Ru2NiSn3 [Cmmm], on the lattice of Fe2NiSn3
functional: r²SCAN
bulk modulus: 175 GPa

Ta12SnRh3 [Fm-3]
functional: r²SCAN
density of states within about 0.4 eV of the Fermi level: 0.839 states/eV per atom

indium nitride (InN) [F4̄3m, No. 216], pressure: 5 GPa
functional: B3LYP
theoretical smallest direct gap: 0.941 eV
observed: InN (zincblende, F-43m) at ambient pressure: band gap = 0.61 eV (direct)

CoTi₃Zr₃SeS [P6̄, No. 174]
functional: SG4
density of states within about 0.2 eV of the Fermi level: 0.733 states/eV per atom

SnSi₂O₆ [C222, No. 21], in the unit cell of Si₂GeO₆
functional: SCAN
electron effective mass: 0.62 electron masses

TiZrSrBaO₆ [F4̄3m, No. 216]
functional: r²SCAN
volume: 13.4 Å³ per atom

KBe2F5 [C2], -0.5% uniaxial strain along [001]
functional: PET-OMAD-S+D3(BJ) (machine-learned potential)
volume: 12.7 Å³ per atom

Bi₃SbSe₃ [P2₁/m, No. 11]
functional: ωB97X
theoretical band gap: 4.26 eV

AgZr₂Hf [P4/mmm, No. 123]
functional: OFR2
volume: 20.9 Å³ per atom

InPbBi [Cm]
functional: r²SCAN
volume: 31.0 Å³ per atom

AlBi₂MnO₆ [R3, No. 146]
functional: PBEsol+SOC
magnetic moment: 0.40 μB per atom

Sr4Mg4Ga3Sn [Pm]
functional: GGA-PBEsol
volume: 27.2 Å³ per atom

CoFeSi [P3m1, No. 156], biaxial ε_∥ = +1%, (112̄0) plane
functional: GGA-PBEsol
volume: 10.7 Å³ per atom

COTe [R3m], -1% uniaxial strain along [11-20]
functional: vdW-DF-cx
volume: 27.4 Å³ per atom

bismuth antimonate (BiSbO₄) [I4₁/amd, No. 141]
functional: PET-MAD-S 1.6 (machine-learned potential)
lowest optical phonon at the zone centre (negative if imaginary): -116.0 cm⁻¹

WMo₂Ge₂ [P4/mbm, No. 127]
functional: PET-OMat-S (machine-learned potential)
shear modulus (Hill average): 62.15 GPa
Young's modulus (Hill average): 169.1 GPa
elastic constant C11: 254.3 GPa
elastic constant C12: 189.7 GPa
elastic constant C13: 168.8 GPa
elastic constant C33: 252.8 GPa

TiZnMg2 [P4/mmm]
functional: optB86b-vdW
volume: 17.8 Å³ per atom

Na2ThSb2 [P-3m1], +2.25% shear strain between [1-100] and [11-20]
functional: GGA-PBEsol
energy relative to the unstrained cell: 1.111 meV/atom
shear stress: 0.512 GPa

Re₂Mo₂S₅TeSe₂ [Pm, No. 6], uniaxially strained by +1.5% along [100]
functional: HSE06+D3(BJ)
theoretical band gap: 0.00 eV

AuS2I [C2221]
functional: DD-r²SCANH
theoretical smallest direct gap: 1.313 eV

Sn₄Se₃Te, ultrathin sheet, strained +1.5% along both in-plane axes
functional: DFT-LDA
theoretical smallest direct gap: 1.081 eV

InMn₂CuTe₄ [I4̄2m, No. 121]
functional: r²SCAN
magnetic moment: 0.00 μB per atom

Au3NbSe3Te [R3m]
functional: GGA-PBEsol
formation energy: -0.30 eV per atom

SrPtGa [P213]
functional: LAK
density of states within about 0.4 eV of the Fermi level: 0.464 states/eV per atom